Task: estimate the CHGNet 0.3.0 (machine-learned potential) result for HgCd2Zn2S5 in R3m ((0001)-plane biaxial strain: +2%).
Answer: energy relative to the unstrained cell 2.913 meV/atom and mean in-plane stress, positive in tension 0.956 GPa

Q: What does PET-OMat-S (machine-learned potential) give for a two-dimensional crystal of InSe (strained +2% along both in-plane axes)?
A: The energy relative to the unstrained cell is 4.355 meV/atom and the mean in-plane stress, positive in tension is 0.582 N/m.

Task: estimate the DFT-PBE result for tetragonal WO3 in P4/nmm (+4.5% shear deformation between [001] and [110]).
Answer: energy relative to the unstrained cell 5.164 meV/atom and shear stress 2.560 GPa

Q: What does MACE-MPA-0+D3(BJ) (machine-learned potential) give for MgCd3Se4 in Amm2 (uniaxial [100] strain of -3%)?
A: The energy relative to the unstrained cell is 3.080 meV/atom and the uniaxial stress, positive in tension is -1.182 GPa.